First-principles data

formula & space group & case & functional & remark & top zone-centre optical mode [cm⁻¹] \\
\hline
Rb2ThF6 & P-62m, No. 189 & with the lattice vectors of K2ThF6 & GGA-PBEsol & without LO-TO splitting & 464 \\
CaPbSn2O6 & P4mm & - & SevenNet-l3i5 (machine-learned potential) & without LO-TO splitting & 677 \\